Computed values

Nb<sub>6</sub>MnMg (space group Pm-3, no. 200) was studied in HSE06, where its calculated band-gap energy equals 0.00 eV.